Computed values

Calculations on RhCu7 in #10 with GFN1-xTB (tight binding) (remark: doubtful: it relaxed to a cell whose proportions differ from the given one's by over 8%) yield a cell volume per atom of 13.9 A^3/atom.

Calculations on BaSr2Cu4 in Immm with DFT-HSE06 yield a calculated E_gap of 0.00 eV.